DFT results

We ran MS0 on an iridium dopant on a titanium site in tausonite (SrTiO₃) (1 in every 8 substituted) and found that its net spin magnetisation per cell is 1 μB and its largest on-site spin moment is 0.628 μB.